When NbPdGe (space group P-62m, No. 189) is calculated with MS-PBEl (remark: doubtful: the average over energy may be far from the value at the Fermi level itself, and can even change the other way), the density of states N(E) averaged over approximately EF ± 0.4 eV is 0.696 states/eV per atom.

When a neutral V(Ir) center in Ir2RhAl3 (space group P4/mmm, No. 123) (24-atom cell) is calculated with HISS, the density of states N(E) averaged over approximately EF ± 0.4 eV is 0.191 states/eV per atom.

We ran r2SCAN on a Sn(Zr) center in CrTi2ZrN4 (space group P4/mmm, No. 123) (1 in 4) and found that its density of states N(E) averaged over approximately EF ± 0.4 eV is 0.393 states/eV per atom, its spin polarization around the Fermi energy is 0.55 % and its maximum site-projected spin moment is 2.741 Bohr magnetons.

We ran HSE06 on PtAl4Si (space group P4/mmm, No. 123) and found that its density of states N(E) averaged over approximately EF ± 0.4 eV is 0.232 states/eV per atom.

When a La(Sr) center in SrCuIn3 (space group I4mm, No. 107) (1 in 5) is calculated with r2SCAN+D3(BJ)-ATM+SOC, the density of states N(E) averaged over approximately EF ± 0.4 eV is 0.371 states/eV per atom.

When TaCo (space group P63/mmc, No. 194) is calculated with HSE06, the density of states N(E) averaged over approximately EF ± 0.4 eV is 0.851 states/eV per atom.

When Hf2NiCu3Al2 (space group P3m1, No. 156) is calculated with r2SCAN+SOC, the density of states N(E) averaged over approximately EF ± 0.4 eV is 0.396 states/eV per atom.

We ran r2SCAN+rVV10 on HfFe4Ge2 (space group P42/mnm, No. 136) and found that its density of states N(E) averaged over approximately EF ± 0.4 eV is 0.661 states/eV per atom, its spin polarization around the Fermi energy is -35.33 % and its maximum site-projected spin moment is 2.617 Bohr magnetons.